Crystal; Case; Method; Remark; ΔE_seg, most stable site, referenced to the like site in bulk TiSi₂ (negative for binding) [eV]
Ru occupying Ti sites at the (011) twin plane in C54 TiSi₂; solute coverage 0.88 nm⁻², axes a < b < c; DFT (PBEsol); "not checked against measurements; the solute's site lies off the boundary plane"; 0.09